DFT results

Calculations on the elementary step cyclo[CCHCHCHCH]* + O* -> cyclo[CCCHCHCH]* + OH* on the Rh(100) surface with optB88-vdW//rev-vdW-DF2 (remark: the same calculation in rev-vdW-DF2 missed its lab check) yield an activation energy relative to the separately adsorbed reactants of 1.21 eV.